Computed values

| formula | symmetry | system | functional | remark | result |
|---|---|---|---|---|---|
| Sr2SeSO2 | Cc, monoclinic | - | SevenNet-0 (machine-learned potential) | doubtful: the cells may differ in a second way, such as a distortion that only some of them made, so their differences needn't come from the stated change | total energy with respect to the R3m-ordered phase -4.906 meV per atom |
| WMo3S4Se4 | Cm, monoclinic | +1.5% uniaxial deformation along [001] | PBE+D3(BJ) | - | hole effective mass (harmonic mean over directions) 0.782 m_0; strain energy 2.467 meV per atom; uniaxial stress σ (positive in tension) 2.804 GPa |